DFT results

According to r2SCAN+D3(BJ), V_{Zn}⁰ (site 3 of 3) in CdZn3STe3 [Pm] (32-atom host supercell) has a computed largest energy gap near the Fermi level of 1.480 eV and a computed highest occupied to lowest unoccupied eigenvalue gap of 0.000 eV.

At the DFT (r2SCAN) level, a neutral Al vacancy in CrAlF6 [R-3] (32-atom cell) shows a cell spin magnetic moment of 9 μ_B and a maximum local spin moment of 2.547 μ_B.